Computed values

Formula, Space group, Functional, ΔE_f [eV/atom]
Ba2AgInTe4, I-42m, r2SCAN+rVV10, -1.2